Compound	Case	Functional	Remark	Result
β-Si3N4(0001) with 6.0 NH2 and 6.0 NH per nm²	band of the symmetric N-H stretch of weakly hydrogen-bonded NH2 bonded to Hf and Si (2 modes per cell) at the reacting site after the step N-H* + N-Hf(NH2)3* → (N)2Hf(NH2)2* + NH3 (earlier: HfCl4 binds at N-H and loses Cl as HCl, then NH3 replaces the grafted group's Cl with NH2, releasing HCl (three times)), 1.5 nm² cell	rev-vdW-DF2	the product may have lower forms	average bond length for the stretching mode 1.028 Å
a-SiO$_{2}$ terminated by OH at an areal density of 4.1 nm⁻²	band of the O-H stretch of hydrogen-bonded OH bonded to Si (the highest in wavenumber of 3 such; one mode per cell) at the reacting site after the step O-H* + SiMe3(OEt) → O-SiMe2(OEt)* + CH4, in-plane cell area of 1.5 nm²	r2SCAN+rVV10	one small patch, and a learned potential made the glass; the product may have lower forms	average bond length for the stretching mode 0.979 Å; longitudinal Cartesian force constant between the bonded atoms 41.3 eV/Å²; H···O hydrogen bond distance 1.82 Å